Calculated properties

HSE06 gives a neutral Se vacancy in Cd2HgSeTe2 (C2) (24-atom cell, from the pure elements) (remark: doubtful: it includes the strain energy of another functional's geometry) a defect formation energy of 2.3 eV.
MACE-MPA-0 (machine-learned potential) predicts that a gold substitutional on indium in InPd3 (Pm-3m) (1/8 substitution) has an energy of substitution of 1.6 eV.
GAM gives a tin substitutional on lead in La2PbPd2 (P4/mbm) (1/6 substitution) a density of states N(E) averaged over approximately E_F ± 0.4 eV of 0.749 states/eV per atom.
PBEsol predicts that NiPtRu2 (R3m) has an E_f of 0.1 eV per atom.